DFT results

[DD-r2SCAN] monoclinic zirconium oxide, Nb atom occupying a Zr lattice site adjacent to a Mg atom occupying a Zr lattice site (Nb_Zr–Mg_Zr), lowest-energy structure taken separately for each charge (remark: the supercell may bias an open shell's anisotropy; not checked against measurements): minimum principal component of the elastic dipole tensor, charge state -2, Fermi level at the valence band maximum (positive for expansion) = -7.3 eV, middle of the three eigenvalues of the elastic dipole P, charge state q = -2, Fermi level pinned at the VBM, P > 0 for expansion = -2.9 eV, maximum eigenvalue of the elastic dipole tensor Pij for q = -2 and EF = E_VBM (positive = expansive) = 4.5 eV
[hybrid DFT (HSE06)] HfSiO4 (hafnium orthosilicate) (I41/amd, #141), Si-on-Hf antisite adjacent to a P atom occupying a Si lattice site (Si_Hf–P_Si), lowest-energy structure taken separately for each charge (remark: not checked against measurements): minimum principal component of the elastic dipole tensor, charge state +1, Fermi level at the valence band maximum (positive for expansion) = -24.0 eV, middle of the three eigenvalues of the elastic dipole P, charge state q = +1, Fermi level pinned at the VBM, P > 0 for expansion = -17.1 eV, maximum eigenvalue of the elastic dipole tensor Pij for q = +1 and EF = E_VBM (positive = expansive) = -2.4 eV
[DD-r2SCAN] β-Ga2O3 (C2/m), Cl on O's site next to Zn on Ga's site, in its lowest form at each charge (remark: the supercell may bias an open shell's anisotropy; not checked against measurements): minimum principal component of the elastic dipole tensor, charge state +1, Fermi level at the valence band maximum (positive for expansion) = 15.0 eV, middle of the three eigenvalues of the elastic dipole P, charge state q = +1, Fermi level pinned at the VBM, P > 0 for expansion = 15.8 eV, maximum eigenvalue of the elastic dipole tensor Pij for q = +1 and EF = E_VBM (positive = expansive) = 16.8 eV